Simulation summary

Cu2MgO4 in Imma, no. 74, neutral point defect V_{Mg}, 28-atom cell by PBEsol -> DOS within ~0.4 eV of EF 0.748 states/eV per atom, spin polarisation near the Fermi level -19.42 %, total spin moment ms of the cell 4.559 μB, maximum local spin moment 0.443 μB
Sn4In3AgBa2 in C222, no. 21, point defect Al_{Sn} (site 1 of 3), 1 in 12 by PBEsol -> DOS within ~0.4 eV of EF 0.359 states/eV per atom